{"formula": "anatase polymorph of TiO2 with 1 O-site vacancy and substitution of 2 Ti by Nd per 12 formula units", "case": "lowest-energy configuration found, zero stress, space group P1, axes of the ideal anatase cell with a ≤ b", "xc": "PBEsol on r²SCAN+rVV10 geometries", "remark": "not checked against measurements; the anatase cell is partly reconstructed", "average a-axis dynamical effective charge of titanium [e]": 5.31, "mean Ti BEC along b [e]": 5.54, "average Born effective charge of Ti along the c axis [e]": 4.96, "average a-axis dynamical effective charge of neodymium [e]": 4.58, "mean Nd BEC along b [e]": 4.41, "average Born effective charge of Nd along the c axis [e]": 4.38}